Computed values

Compound	Functional	Remark	mh* (harmonic average over directions) [m0]
spinel-type Li2MoO4	DFT (r2SCAN)	doubtful	1.897